Computed values

r2SCAN+rVV10 run on NaLiSnWN4 (space group I-4) finished: mean atomic volume = 13.8 A^3/atom
r2SCAN+rVV10 run on LiZn3InS5 (lithium zinc indium sulfide) (space group C2), (11-2)-oriented surface finished: surface energy per unit area = 0.66 J m-2
HSE06 run on Ba5Bi3O (space group I4/mcm) finished: theoretical lowest direct bandgap = 0.44 eV
r2SCAN+rVV10 run on 1T-ZrS2 (space group P-3m1) finished: theoretical lowest direct bandgap = 1.80 eV